Computed values

Within DFT-PBEsol, a neutral Xe interstitial in BaMgAgGa [R3m] (32-atom cell) is found to have a maximum atomic displacement in the host lattice of 4.342 Å.

A film, in (0001) orientation, of Co (around 15 angstroms thick, outermost cobalt swapped out for copper) was studied in DFT-r2SCAN, where its WF equals 4.8 eV.

Within PET-OMAD-S (machine-learned potential), Sn3Ge2 [Imm2] is found to have a formation enthalpy of 0.0 eV atom⁻¹.

ordered Hg$_{0.2}$Zn$_{0.8}$Se$_{0.4}$Te$_{0.6}$ [R3m] was studied in DFT-r2SCAN, where its computed band gap equals 0.2 eV.

Within DFT-r2SCAN, a neutral Zn vacancy (site 3 of 3) in ScAu4Zn3 [P4/mmm] (32-atom cell) is found to have a DOS near E$_F$ (about ±0.4 eV) of 0.358 states/eV per atom.

the La$_4$Cu$_2$O (1 0 0) surface [I4/mmm] (9.8 Å slab) was studied in r2SCAN+rVV10, where its DOS near E$_F$ (about ±0.2 eV) equals 0.925 states/eV per atom.

CaPdAs$_2$ [Cmcm] was studied in BLYP, where its DOS near E$_F$ (about ±0.2 eV) equals 0.357 states/eV per atom.

Within DFT-PBEsol, the Y$_2$Au$_2$Bi (1 0 0) surface [P4/mbm] (3.9 Å slab) is found to have a DOS near E$_F$ (about ±0.2 eV) of 0.634 states/eV per atom.